* In₆SbAs₂P₃ [P31m], (101̄0) surface plane, slab thickness = 6.5 Å: r2SCAN+D3(BJ) electron affinity χ 4.20 eV